First-principles data

YbBr2 in Pbca / r²SCAN+rVV10 / c$_v$ at 298 K: 0.220 J g⁻¹ K⁻¹